{"formula": "tetragonal Sr4Sn3O10", "sg": "I4/mmm, tetragonal", "xc": "MACE-MPA-0 (machine-learned potential)", "energy of formation [eV per atom]": -2.42}